{"formula": "the reaction Rh(acac)(CO)2* + O* → Rh(CH3C(O)CHC(CH2)O)(CO)2* + OH* on Rh(211) precovered with 7.9 O per nm²", "case": "1.78 nm² cell, acac: acetylacetonate", "xc": "rev-vdW-DF2", "remark": "this method missed its lab check on clean surfaces' barriers; the surface itself rearranges; the layer rearranges into a higher form than its reference, and a lower one may exist; the barrier may be too high, as the path starts above the reactants' lowest state", "transition-state energy relative to the separately adsorbed reactants [eV]": 1.41}
{"formula": "surface step H2O* + O* → 2 OH* on the Ru(10-15) surface at a preadsorbed O coverage of 8.9 nm⁻²", "case": "cell cross-section 1.35 nm^2", "xc": "RPBE//rev-vdW-DF2", "remark": "the layer rearranges into a higher form than its reference, and a lower one may exist; the search may have missed a lower arrangement of the layer", "transition-state energy relative to the separately adsorbed reactants [eV]": 0.47, "Ea,rev (from separately adsorbed products) [eV]": 0.68, "ΔΔE_TS (covered − clean, each vs. gas phase) [eV]": 1.19}
{"formula": "reaction Ni(tmeda)(C2H5)Cl* + H* → Ni(tmeda)Cl* + C2H6* on Al-terminated NiAl(100)", "case": "tmeda: tetramethylethylenediamine", "xc": "optB88-vdW//rev-vdW-DF2", "remark": "the same calculation in rev-vdW-DF2 missed its lab check; a bond is so stretched that an adsorbate may be little more than its pieces; a pose with a barely broken bond is lower; an earlier saddle may be higher; the top lies below the separated reactants or products", "transition-state energy relative to the separately adsorbed reactants [eV]": -0.14}
{"formula": "step in which adsorbed CH3C(N)NCH2O and adsorbed O react to give adsorbed CH3C(N)NCHO and adsorbed OH on Cu(111)", "xc": "optB88-vdW//rev-vdW-DF2", "remark": "the same calculation in rev-vdW-DF2 missed its lab check", "transition-state energy relative to the separately adsorbed reactants [eV]": 0.90}
{"formula": "reaction H2* + Cl* → HCl* + H* on Si-terminated C54-TiSi2(111) precovered with 10.3 Cl per nm²", "case": "cell cross-section 1.36 nm^2", "xc": "optB88-vdW//rev-vdW-DF2", "remark": "the same calculation in rev-vdW-DF2 missed its lab check on clean surfaces' barriers; the surface itself rearranges; the layer rearranges into a lower form than its reference; an adsorbed state may be short-lived; the layer has a lower arrangement that the search missed; the barrier may be far too high, as the path may not begin at the reactant's lowest pose; may include a further rebuilding of the surface; a lower path, on which other bonds change too, may exist", "transition-state energy relative to the separately adsorbed reactants [eV]": 1.69, "Ea,rev (from separately adsorbed products) [eV]": 1.42}
{"formula": "surface reaction Al(CH3)2(ads) + NiCl2(ads) → Al(CH3)2Cl(ads) + NiCl(ads) on Al-terminated Ni2Al3(10-11)", "xc": "RPBE//rev-vdW-DF2", "remark": "the saddle is only one stage's, and another may be higher; DFT didn't follow the whole path", "transition-state energy relative to the separately adsorbed reactants [eV]": 0.32}
{"formula": "reaction SiH4* + F* → SiH3* + HF* on Si-terminated IrSi(011) (axes b < a < c) precovered with 5.1 F per nm²", "case": "cell cross-section 1.57 nm^2", "xc": "rev-vdW-DF2", "remark": "this method missed its lab check on clean surfaces' barriers; an adsorbed state may be short-lived; it may split as it lands; the surface itself rearranges; the layer rearranges into a higher form than its reference, and a lower one may exist; the barrier may be too high, as the path starts above the reactants' lowest state; DFT didn't follow the whole path", "transition-state energy relative to the separately adsorbed reactants [eV]": 0.97}
{"formula": "step in which adsorbed CH2CC(O)O and adsorbed O react to give adsorbed CHCC(O)O and adsorbed OH on Ir(100)", "xc": "rev-vdW-DF2", "remark": "this method missed its lab check", "transition-state energy relative to the separately adsorbed reactants [eV]": 1.06}
{"formula": "the reaction Me-amd* + HCOOH* → HMe-amd* + HCOO* on Co(0001)", "case": "HMe-amd: N,N'-dimethylacetamidine, Me-amd: N,N'-dimethylacetamidinate", "xc": "rev-vdW-DF2", "remark": "this method missed its lab check", "transition-state energy relative to the separately adsorbed reactants [eV]": 0.27}
{"formula": "step MoO2Br2* + SiI3* → MoO2Br* + SiBrI3* on the Si-terminated (10-11) facet of hexagonal MoSi2", "xc": "optB88-vdW//rev-vdW-DF2", "remark": "the same calculation in rev-vdW-DF2 missed its lab check; the surface itself rearranges; an adsorbate has partly split; close to its periodic image, so may depend on the cell's size; further bonds break past the saddle", "transition-state energy relative to the separately adsorbed reactants [eV]": 1.08}
{"formula": "step in which adsorbed CH2C(O)CHC(CH2)O and adsorbed O react to give adsorbed CH2C(O)CHC(CH)O and adsorbed OH on Pt(111)", "xc": "optB88-vdW//rev-vdW-DF2", "remark": "the same calculation in rev-vdW-DF2 missed its lab check", "transition-state energy relative to the separately adsorbed reactants [eV]": 1.67}
{"formula": "reaction AlH3I(a) + Cu(a) → AlH2I(a) + CuH(a) on Al/Cu-terminated (101) θ-CuAl2", "xc": "r²SCAN+rVV10//rev-vdW-DF2", "remark": "the same calculation in rev-vdW-DF2 missed its lab check", "transition-state energy relative to the separately adsorbed reactants [eV]": 0.46}
{"formula": "surface step MoO2Cl2* + Si* → MoO2Cl* + SiCl* on the Si-terminated Mo3Si(110) surface carrying 8.9 preadsorbed Si per nm²", "case": "cell cross-section 1.35 nm^2", "xc": "rev-vdW-DF2", "remark": "this method missed its lab check on clean surfaces' barriers; an adsorbed state may be short-lived; the surface itself rearranges; the layer rearranges into a higher form than its reference, and a lower one may exist; a lower path, on which other bonds change too, may exist; further bonds break past the saddle", "transition-state energy relative to the separately adsorbed reactants [eV]": 0.77}
{"formula": "reaction Al(CH3CH(CH2)CH3)3Cl* + ZrCpCl2* → Al(CH3CH(CH2)CH3)2Cl* + Zr(CH3CH(CH2)CH3)CpCl2* on Al-terminated D023-ZrAl3(110)", "xc": "RPBE//rev-vdW-DF2", "transition-state energy relative to the separately adsorbed reactants [eV]": 2.02}
{"formula": "the reaction Si2H6* + Cl* → SiH3SiH2* + HCl* on Si/Ti-terminated Ti5Si3(0001)", "xc": "optB88-vdW//rev-vdW-DF2", "remark": "the same calculation in rev-vdW-DF2 missed its lab check; the program warned about an electronic state; a much lower path may exist", "transition-state energy relative to the separately adsorbed reactants [eV]": 3.25}
{"formula": "HfBr2* + H* → HfBr* + HBr* step on the (100) surface of HfN with mixed Hf/N termination", "xc": "rev-vdW-DF2", "remark": "this method missed its lab check; a lower path, on which other bonds change too, may exist; freeing the products takes more than this barrier; a reactant or product has no intact minimum", "transition-state energy relative to the separately adsorbed reactants [eV]": 3.41}
{"formula": "reaction Zr(CH3)2Cp2* + H* → Zr(CH3)Cp2* + CH4* on Si-terminated ZrSi2(021) (axes c < a < b)", "xc": "r²SCAN+rVV10//rev-vdW-DF2", "remark": "the same calculation in rev-vdW-DF2 missed its lab check", "transition-state energy relative to the separately adsorbed reactants [eV]": 1.48}
{"formula": "Ru(C2H5)Cl(CO)3* + H* → RuCl(CO)3* + C2H6* step on the (110) surface of RuAl with mixed Al/Ru termination", "xc": "r²SCAN+rVV10//rev-vdW-DF2", "remark": "the same calculation in rev-vdW-DF2 missed its lab check; a ligand is bound by another atom than usual; the energy of spin polarization is rev-vdW-DF2's; may be too high, as its change with spin is borrowed; the slab's lower magnetic state isn't used", "transition-state energy relative to the separately adsorbed reactants [eV]": 2.34}
{"formula": "the reaction NH3* + F* → NH2* + HF* on Co/Si-terminated CoSi2(110)", "xc": "r²SCAN+rVV10//rev-vdW-DF2", "remark": "the same calculation in rev-vdW-DF2 missed its lab check", "transition-state energy relative to the separately adsorbed reactants [eV]": 1.49}
{"formula": "surface step TaF5* + Si* → TaF4* + SiF* on the Si-terminated TaSi2(10-12) surface carrying 11.8 preadsorbed Si per nm²", "case": "cell cross-section 1.53 nm^2", "xc": "r²SCAN+rVV10//rev-vdW-DF2", "remark": "the same calculation in rev-vdW-DF2 missed its lab check on clean surfaces' barriers; the surface itself rearranges; the barrier may be too low, as DFT didn't follow the whole path; DFT didn't follow the whole path", "transition-state energy relative to the separately adsorbed reactants [eV]": 0.99}
{"formula": "reaction of adsorbed NH2 with adsorbed O to form adsorbed NH and OH on the Si-terminated (210) surface of HfSi (lattice constants b < c < a)", "xc": "RPBE//rev-vdW-DF2", "transition-state energy relative to the separately adsorbed reactants [eV]": 1.42}
{"formula": "reaction Mo(N(CH3)2)3(NH2)* + H* → Mo(N(CH3)2)2(NH2)* + HN(CH3)2* on Mo/N-terminated β-Mo2N(001)", "xc": "rev-vdW-DF2", "remark": "this method missed its lab check; the saddle is only one stage's, and another may be higher; DFT didn't follow the whole path", "transition-state energy relative to the separately adsorbed reactants [eV]": 1.78}